HSE06 (relaxed in HSE06) gives F on O's site in amorphous Ga-Zn oxide (Ga:Zn = 1:5) (mean over sites) (remark: a learned potential made the glass; not checked against measurements; some of its traps are shallow in r2SCAN, and may ionise in a larger cell) an Ec − ε(−/+) of -0.40 eV. HSE06 on r2SCAN geometries gives an O atom (bonded to 4 In; 3.22 Å from the defect) at an O vacancy holding one H (charge -1; as H on metal; the missing O was bonded to 3 In; nearest metals In at 1.7 Å, In at 1.9 Å, In at 2.3 Å, Zn at 3.0 Å and In at 3.8 Å) in amorphous In-Zn oxide (In:Zn = 5:1) (remark: such values missed their lab check; a learned potential made the glass; it may ionize in a larger cell; metals trap two of the electrons, and in HSE06 such forms are almost never as stable as charge +1) a nuclear quadrupole coupling constant C_Q of ¹⁷O of 1.51 MHz.